Formula	Symmetry	Case	Functional	Remark	Result
PNO	I212121	-	r²SCAN	-	theoretical E_gap 5.88 eV
inverse Heusler SnRuMn2	-	(111) plane strained biaxially by -1.5%, remaining dimensions unchanged	SevenNet-l3i5 (machine-learned potential)	without LO-TO splitting	highest phonon wavenumber at q = 0 (without LO–TO splitting) 220 cm^-1
Sn4S3SeTe4	P3m1	-	r2SCAN+rVV10	-	compression modulus 31 GPa
Co2CdO3	P3m1	-	RPA@r2SCAN	not the ground state	formation energy from the elements -1.02 eV/atom